Calculated properties

When the reaction Al-O + HBr → Al-Br + H-O of one molecule with one Al-O bond in Al3O3N in non-crystalline form (one site selected as typical, initial bond length 1.79 Å, attacked Al linked to 2 O and 2 N, leaving-group O to 3 Al at 119° and 139° to the bond being broken) is calculated with rev-vdW-DF2 on r2SCAN+rVV10 geometries (remark: the same calculation in r2SCAN+rVV10 missed its lab check on reaction energies; a learned potential made the glass; other bonds change too; the search is unsure in glasses with a metal; the molecule falls apart with no barrier; includes a lasting rearrangement of the glass), the reaction energy (from the free gas and the empty glass, negative if favourable) is 3.89 eV.
When interstitial H in zinc-blende GaSb (F-43m) (charge +1, C3v symmetry, local vibrational mode: the 2nd highest of 2, a bend or wag of H across its bonds to Sb and Ga, 2-fold degenerate) is calculated with r2SCAN (remark: less sure, as it changed much with one k-point), the share of the mode's kinetic energy (on the defect's H) is 0.93.
When Ga at the C position in hafnium(IV) carbide (HfC) (Fm-3m) (Δμ_i ≤ 0 and vacancy E_f ≥ 0 as the only bounds on the rich limits, no limits from other compounds) is calculated with RPBE on r2SCAN geometries (remark: not checked against measurements), the solution energy (Hf-rich, Ga from bulk Ga) is 2.77 eV and the solution energy (C-rich, Ga from bulk Ga) is 3.89 eV.
We ran HISS on the vacancy–In complex (V_O–In_Zn) in zinc monoxide (ZnO) (total magnetic moment 0 μB for q = +3 and 1 μB for q = +2, metastable configuration at q = +3) (remark: one charge is never the lowest (negative U); the pair isn't bound at some charges; one vibration describes it poorly; such barriers missed their lab check, and real ones can be far lower) and found that its Marcus capture barrier (electron capture at charge +3) is 0.21 eV, its classical capture barrier from the configuration-coordinate curves (hole capture at charge +2) is 0.01 eV and its Marcus capture barrier (hole capture at charge +2) is 0.02 eV.
We ran optB88-vdW//rev-vdW-DF2 on the reaction Rh(C2H4)2(Cp)* → Rh(cyclo[CCHCHCHCH])(C2H4)2* + H* on Rh(100) (remark: the same calculation in rev-vdW-DF2 missed its lab check; an adsorbate's ring lies on the surface, and has nearly left its metal; the barrier may be far too high, as the path may not begin at the reactant's lowest pose) and found that its activation barrier from the adsorbed reactant is 0.54 eV.
When Co on Mg's site in MgO (Fm-3m) (charge +1, atom: Mg with 6 O at 2.08 to 2.25 Å, 4.2 Å from the defect) is calculated with PBEsol ΔSCF on r2SCAN geometries (remark: such values missed their lab check, which had only other elements; the ground state's spin is unsure; the frozen core may make Mg's shifts 10 to 20% too large), the core-level Mg 2p binding-energy shift (relative to the perfect crystal) is 0.46 eV.
When calcium- and niobium-codoped wurtzite GaN, with 25% and 12.5% of cation sites occupied, respectively (zero stress, single Ga30Ca12Nb6N48 SQS, monodomain state) is calculated with r2SCAN+rVV10 (remark: this method missed its lab check; functionals disagree widely), the piezoelectric constant d33 is 6.5 pm/V and the piezoelectric constant d33,f of a clamped film (along c) is 1.75 pm/V.
When a Cl atom (bonded to 2 Al; accepting an H bond from O) of intact adsorbed Al2Cl6 on hydroxylated α-Al2O3 (0001) facet with bridge-bonded OH at a surface concentration of 15.3/nm² (adsorbate coverage of 0.73 per nm²) is calculated with r2SCAN on r2SCAN+rVV10 geometries (remark: partly dissociated, with a bond stretched by over 18%), the Bader charge of Cl (ground state) is -0.83 e, the Bader charge of Cl (with the core hole, counting its charge) is -0.06 e and the adsorbate's gain of Bader electrons with the core hole (which overstates the charge transfer) is 0.11.
When one Kr atom in amorphous Zr2Al2O7 is calculated with rev-vdW-DF2 on r2SCAN+rVV10 geometries (remark: not checked against measurements; a learned potential made the glass), the solution energy at the lowest site (from the free gas, negative if bound, median over 5 cells) is 2.04 eV.
When Pd at a substitutional site in germanium (Ge) (overall spin moment 1 μB when the defect charge is -1, 0 μB when it is -2) is calculated with DD-r2SCAN (remark: the spin is unsure; such values missed their lab check), the relaxation energy (charge -1, from the geometry of charge -2) is 0.07 eV, the Huang Rhys factor (charge -1, from the geometry of charge -2) is 7.0, the effective phonon energy (charge -1, along the -1/-2 configuration coordinate) is 10 meV, the relaxation energy (charge -2, from the geometry of charge -1) is 0.10 eV, the Huang Rhys factor (charge -2, from the geometry of charge -1) is 12 and the effective phonon energy (charge -2, along the -1/-2 configuration coordinate) is 8 meV.
We ran r2SCAN+rVV10 on the reaction Zn-O + H2 → Zn-H + H-O of one molecule with one Zn-O bond in amorphous InGaZnO4 (at one 2.05 Å bond picked for a low transition state, with the attacked Zn bonded to 4 O, and the leaving O to 2 Ga and 2 Zn at angles of 99°, 113° and 126° to the bond, before the molecule comes) (remark: a learned potential made the glass) and found that its Bader charge of the attacked Zn is 1.31 e and its Bader charge of the leaving O is -1.29 e.
We ran r2SCAN+rVV10 on the band of the umbrella of CH3 bonded to N (mixed with the antisymmetric deformation of CH3 bonded to N; 7 modes per cell) at the reacting site after the step Hf(NMe2)4 → Hf(NMe2)3* + NMe2* on Ru(0001) with hcp-site O at one-quarter-monolayer coverage in a (2×2) arrangement (cell area 1.0 nm²) (remark: such values missed their lab check in r2SCAN+rVV10; the product may have lower forms) and found that its harmonic wavenumber (intensity-weighted mean) is 1432 cm-1 and its harmonic wavenumber with D in place of H is 1080 cm-1.